ωB97M(2)//PBE0-D3(BJ) gives the gas-phase reaction RuCp(allyl)(CO) → RuCp(allyl) + CO (remark: this method missed its lab check) a BDE at 298 K of 213.1 kJ/mol.

r²SCAN-D4//PBE0-D3(BJ) gives the gas-phase reaction Al(NMe2)2(OiPr) → Al(NMe2)2 + OiPr (remark: not checked against measurements) a BDE at 298 K of 455.6 kJ/mol.